Calculated properties

At the r2SCAN+D3(BJ) level, ScSb₂Se₂S₂Br (space group C2/m) (uniaxial [010] strain of -2%) shows a longest distance from Se to its first shell of neighbours of 2.711 Å and a mean transverse strain of 0.853 %.
At the PET-MAD-S 1.6 (machine-learned potential) level, NbWO₅ (space group Amm2) shows a bulk modulus of 193 GPa.
According to HSE, MgPbSe₂ (space group Pmn2₁) has a theoretical band gap of 1.6 eV.
At the HSE level, AgCd₂GaSe₃S (space group Cm) shows a theoretical band gap of 1.6 eV.
According to r²SCAN, Be₆S₅O (space group P31m) (+1.6% (0001) biaxial strain) has a lattice constant a of 5.835 Å, a lattice constant c of 5.410 Å, a density of 2.398 g/cm³, a mean distance to the nearest neighbour of 1.934 Å, a shortest distance from Be to its first shell of neighbours of 1.716 Å and a longest distance from Be to its first shell of neighbours of 2.084 Å.
According to WC, MgTiPtCu (space group F-43m) has an energy of formation of -0.5 eV per atom.
According to PET-OMat-S (machine-learned potential), Mg4AuIn (space group I422) has a lowest optical phonon at the zone centre (negative if imaginary) of 65.26 cm⁻¹.
At the r2SCAN+SOC level, Zr₂Ti₃VC₆ (space group P4/mmm) shows an energy of formation of -0.9 eV per atom.